DFT results

Compound; Space group; Functional; avg. Bader vol. (Ca) [Å^3]; avg. Bader vol. (La) [Å^3]; avg. Bader vol. (Ni) [Å^3]; avg. Bader vol. (Al) [Å^3]
CaLa₂Ni₄Al₂; C2/m; DFT-r2SCAN; 14.7; 23.8; 21.7; 13.6